Q: What does HSE06@PBE give for orthorhombic silicon(IV) selenide (Ibam, orthorhombic)?
A: The theoretical direct band gap is 2.872 eV.